formula & case & theory & remark & result \\
\hline
Pt_3 on clean Si(100)-p(2×2) with buckled dimers & lowest form found, including any reaction with the surface & r2SCAN+rVV10 & this method missed its lab check; an atom lies within the surface; it reacts with the surface, and a lower structure may well be missing & binding energy per atom relative to isolated adatoms (positive = bound) 0.88 eV \\
Ta5 cluster adsorbed on monolayer WSe$_2$ & lowest form found, unreacted with the surface & DFT-PBEsol & the same calculation in r2SCAN+rVV10 missed its lab check; rests on an intact structure that is metastable against reacting with the surface & binding energy per atom relative to isolated adatoms (positive = bound) 3.47 eV; reaction energy for cluster(N) → cluster(N−1) + isolated adatom, all adsorbed 4.67 eV; ΔE per atom relative to bulk metal 3.10 eV; E$_b$ = (E$_{slab}$ + n E$_{atom}$ − E$_{cluster}$/slab)/n 5.83 eV; energy cost of dividing into two surface-bound clusters with 3 and 2 atoms 6.19 eV \\
5-atom Al cluster on θ-TaN(0001) terminated by one monolayer of NH in the next N positions & lowest form found, unreacted with the surface & DFT-PBEsol & the same calculation in r2SCAN+rVV10 missed its lab check; an idealized termination & binding energy per atom relative to isolated adatoms (positive = bound) -0.47 eV; ΔE per atom relative to bulk metal 0.50 eV; E$_b$ = (E$_{slab}$ + n E$_{atom}$ − E$_{cluster}$/slab)/n 3.31 eV; energy cost of dividing into two surface-bound clusters with 3 and 2 atoms -0.32 eV \\
a 2-atom W cluster on Ru(0001) & lowest form found, unreacted with the surface & RPBE & the same calculation in r2SCAN+rVV10 missed its lab check & binding energy per atom relative to isolated adatoms (positive = bound) -0.12 eV; reaction energy for cluster(N) → cluster(N−1) + isolated adatom, all adsorbed -0.24 eV; ΔE per atom relative to bulk metal 1.46 eV; E$_b$ = (E$_{slab}$ + n E$_{atom}$ − E$_{cluster}$/slab)/n 6.19 eV \\
Sn_6 on the (101) surface of α-cristobalite SiO$_2$ bearing 4.9 F atoms per nm² & lowest form found, unreacted with the surface & DFT-PBEsol & the same calculation in r2SCAN+rVV10 missed its lab check & binding energy per atom relative to isolated adatoms (positive = bound) 2.76 eV; reaction energy for cluster(N) → cluster(N−1) + isolated adatom, all adsorbed 3.75 eV; energy cost of dividing into two surface-bound clusters with 4 and 2 atoms 4.51 eV; energy cost of dividing into two surface-bound clusters with 3 and 3 atoms 5.08 eV \\
Rh 3-atom cluster supported on TiN(111) with a complete F layer occupying the next layer of N sites & lowest form found, including any reaction with the surface & r2SCAN+rVV10 & this method missed its lab check; it reacts with the surface, and a lower structure may well be missing; an idealized termination & binding energy per atom relative to isolated adatoms (positive = bound) 1.27 eV; ΔE per atom relative to bulk metal 2.14 eV; E$_b$ = (E$_{slab}$ + n E$_{atom}$ − E$_{cluster}$/slab)/n 3.65 eV \\
a 5-atom Ir cluster on bare α-Al2O3(0001) & lowest form found, unreacted with the surface & rev-vdW-DF2 & the same calculation in r2SCAN+rVV10 missed its lab check & binding energy per atom relative to isolated adatoms (positive = bound) 2.65 eV; reaction energy for cluster(N) → cluster(N−1) + isolated adatom, all adsorbed 3.24 eV; ΔE per atom relative to bulk metal 2.72 eV; E$_b$ = (E$_{slab}$ + n E$_{atom}$ − E$_{cluster}$/slab)/n 4.99 eV; energy cost of dividing into two surface-bound clusters with 3 and 2 atoms 3.61 eV \\
Ag4 cluster adsorbed on monolayer MoS$_2$ & lowest form found, unreacted with the surface & HSE06+D3(BJ)//r2SCAN+rVV10 & the same calculation in r2SCAN+rVV10 missed its lab check & binding energy per atom relative to isolated adatoms (positive = bound) 0.78 eV; E$_b$ = (E$_{slab}$ + n E$_{atom}$ − E$_{cluster}$/slab)/n 1.63 eV; energy cost of dividing into two surface-bound clusters with 2 and 2 atoms 1.17 eV \\
Fe_5 cluster adsorbed on W(110) & lowest form found, unreacted with the surface & r2SCAN+rVV10 & this method missed its lab check & binding energy per atom relative to isolated adatoms (positive = bound) 0.21 eV; reaction energy for cluster(N) → cluster(N−1) + isolated adatom, all adsorbed 0.28 eV; ΔE per atom relative to bulk metal 0.16 eV; E$_b$ = (E$_{slab}$ + n E$_{atom}$ − E$_{cluster}$/slab)/n 4.72 eV; energy cost of dividing into two surface-bound clusters with 3 and 2 atoms 0.35 eV \\
Mo_6 cluster on graphene & lowest form found, unreacted with the surface & DFT-PBEsol & the same calculation in r2SCAN+rVV10 missed its lab check & binding energy per atom relative to isolated adatoms (positive = bound) 3.82 eV; ΔE per atom relative to bulk metal 2.90 eV; E$_b$ = (E$_{slab}$ + n E$_{atom}$ − E$_{cluster}$/slab)/n 4.22 eV; energy cost of dividing into two surface-bound clusters with 4 and 2 atoms 5.14 eV; energy cost of dividing into two surface-bound clusters with 3 and 3 atoms 5.66 eV \\
supported Rh_2 cluster on bare AlN(10$\bar{1}$0) & lowest form found, unreacted with the surface & rev-vdW-DF2 & the same calculation in r2SCAN+rVV10 missed its lab check & binding energy per atom relative to isolated adatoms (positive = bound) 0.60 eV; reaction energy for cluster(N) → cluster(N−1) + isolated adatom, all adsorbed 1.20 eV; ΔE per atom relative to bulk metal 1.84 eV; E$_b$ = (E$_{slab}$ + n E$_{atom}$ − E$_{cluster}$/slab)/n 4.27 eV \\
Al_4 cluster adsorbed on bare tetragonal W$_2$N(001) adopting the β-Mo$_2$N structure & lowest form found, unreacted with the surface & r2SCAN+rVV10 & this method missed its lab check; the program warned about an electronic state; the slab's magnetism may be an artefact; the surface is metastable, as it has a lower form & binding energy per atom relative to isolated adatoms (positive = bound) 0.08 eV; reaction energy for cluster(N) → cluster(N−1) + isolated adatom, all adsorbed 0.08 eV; ΔE per atom relative to bulk metal -0.84 eV; E$_b$ = (E$_{slab}$ + n E$_{atom}$ − E$_{cluster}$/slab)/n 4.58 eV; energy cost of dividing into two surface-bound clusters with 2 and 2 atoms 0.57 eV \\
5-atom Mo cluster on hydroxylated monoclinic HfO2(-111), with 2.3 terminal OH and 2.3 bridging OH per nm² & lowest form found, unreacted with the surface & r2SCAN+rVV10 & this method missed its lab check; rests on an intact structure that is metastable against reacting with the surface & binding energy per atom relative to isolated adatoms (positive = bound) 2.07 eV; reaction energy for cluster(N) → cluster(N−1) + isolated adatom, all adsorbed 2.74 eV; ΔE per atom relative to bulk metal 2.60 eV; E$_b$ = (E$_{slab}$ + n E$_{atom}$ − E$_{cluster}$/slab)/n 3.39 eV; energy cost of dividing into two surface-bound clusters with 3 and 2 atoms 3.14 eV \\
a 6-atom Cu cluster on bare MgO(100) & lowest form found, unreacted with the surface & DFT-PBEsol & the same calculation in r2SCAN+rVV10 missed its lab check & binding energy per atom relative to isolated adatoms (positive = bound) 1.43 eV; reaction energy for cluster(N) → cluster(N−1) + isolated adatom, all adsorbed 2.26 eV; ΔE per atom relative to bulk metal 1.41 eV; E$_b$ = (E$_{slab}$ + n E$_{atom}$ − E$_{cluster}$/slab)/n 2.66 eV; energy cost of dividing into two surface-bound clusters with 4 and 2 atoms 2.35 eV; energy cost of dividing into two surface-bound clusters with 3 and 3 atoms 3.00 eV \\
a 6-atom Ir cluster on Cu(100) & lowest form found, unreacted with the surface & r2SCAN+rVV10 & this method missed its lab check; a larger cell may hold a lower, longer shape & binding energy per atom relative to isolated adatoms (positive = bound) 1.28 eV; reaction energy for cluster(N) → cluster(N−1) + isolated adatom, all adsorbed 2.39 eV; ΔE per atom relative to bulk metal 1.27 eV; E$_b$ = (E$_{slab}$ + n E$_{atom}$ − E$_{cluster}$/slab)/n 6.31 eV; energy cost of dividing into two surface-bound clusters with 4 and 2 atoms 2.44 eV \\